Calculated properties

Task: estimate the PBEsol result for tetragonal AgCa2InTe4 (I-42m) (remark: doubtful).
Answer: mean high-frequency relative permittivity 6.869 and long-wavelength refractive index n_∞ averaged over polarisation directions 2.621

Q: What does PBEsol give for tetragonal Ag2O5Se2Sr3Y2 (I4/mmm) (remark: doubtful)?
A: The mean high-frequency relative permittivity is 5.888 and the long-wavelength refractive index n_∞ averaged over polarisation directions is 2.426.

Task: estimate the r²SCAN result for hexagonal BBiCa3O3 (P6_3/mmc).
Answer: mean high-frequency relative permittivity 5.404, long-wavelength refractive index n_∞ averaged over polarisation directions 2.325 and birefringence Δn (n_e − n_o) -0.139

Task: estimate the PBEsol result for MgZn4Se5 (I-4).
Answer: mean high-frequency relative permittivity 6.763, long-wavelength refractive index n_∞ averaged over polarisation directions 2.600 and birefringence Δn (n_e − n_o) -0.002